Within HSE06, thortveitite-type Sc2Ge2O7 (+1.5% (100) biaxial strain) is found to have a maximum first-shell Ge–neighbour separation r_max of 1.771 Å and a relative change in the (100) interplanar spacing of -1.506 %.

Within HSE06, Pt2SeS (space group Fmmm, no. 69) is found to have a unit-cell parameter a of 7.189 Å, a cell parameter along the b axis of 7.191 Å, a unit cell dimension c of 12.44 Å, a density ρ of 10.35 g/cm³, a ⟨dNN⟩ of 2.361 Å and a minimum distance from S to its nearest neighbors of 2.345 Å.